DFT results

We ran r2SCAN+rVV10 on a free-standing (100) film of 6 cation layers cut from polar orthorhombic (Pca21) Hf0.5Zr0.5O2 (polar axis c, Hf and Zr in alternate planes, 1×2 cell, bare, doped with 1 Sr for Hf and 1 O vacancy per 51 Å² cell, dopants in the outermost cation layer at the face with the lower vacuum level before doping) (remark: not checked against measurements) and found that its solution energy E_sol referenced to NaCl-type SrO and monoclinic HfO₂ is -0.750 eV per Sr and its vacuum-level offset relative to its undoped value (high-E_vac face minus low-E_vac face, labelled prior to doping) is 1.18 eV.
We ran r2SCAN on r2SCAN+rVV10 geometries on an unsupported (-111) nanosheet comprising 6 cationic layers of m-ZrO₂ (P21/c) (bare, doped with 1 Sr for Zr and 1 O vacancy per 44 Å² cell, dopants in the middle layers) (remark: not checked against measurements) and found that its solution energy E_sol referenced to NaCl-type SrO and monoclinic ZrO₂ is 1.479 eV per Sr and its magnitude of the change in the vacuum-level step ΔE_vac due to doping is 0.03 eV.